{"formula": "*Mo((CH3)3CN)2 → *Mo((CH3)3CN) + *(CH3)3CN over Mo(111)", "xc": "harmonic transition-state theory on RPBE//rev-vdW-DF2", "log10 k_fwd (s⁻¹) at 200 °C": -0.5, "log10 k_fwd (s⁻¹) at 300 °C": 1.9, "log10 k_fwd (s⁻¹) at 400 °C": 3.5, "lg(k_rev/s⁻¹) at 300 °C, site-normalised, unit coverages": 7.5}
{"formula": "CH3CH2OH* → CH3CH2O* + H* on Rh(111)", "xc": "harmonic transition-state theory on RPBE//rev-vdW-DF2", "log10 k_fwd (s⁻¹) at 200 °C": 4.9, "log10 k_fwd (s⁻¹) at 300 °C": 6.2, "log10 k_fwd (s⁻¹) at 400 °C": 7.2, "lg(k_rev/s⁻¹) at 300 °C, site-normalised, unit coverages": 5.6, "log10 of the reactive uptake coefficient per gas-surface collision at T = 300 °C": -10.9}
{"formula": "RuCl2(CO)3(a) + BH2(a) → RuCl(CO)3(a) + BH2Cl(a) on a Ru(0001) surface", "xc": "harmonic transition-state theory on optB88-vdW//rev-vdW-DF2", "remark": "the same calculation in rev-vdW-DF2 missed its lab check on barriers; only an estimate, as no saddle converged", "200 °C forward rate constant per site at unit coverages, log10(k/s⁻¹)": 6.5, "300 °C forward rate constant per site at unit coverages, log10(k/s⁻¹)": 7.5, "400 °C forward rate constant per site at unit coverages, log10(k/s⁻¹)": 8.2, "lg(k_rev/s⁻¹) at 300 °C, site-normalised, unit coverages": 6.0}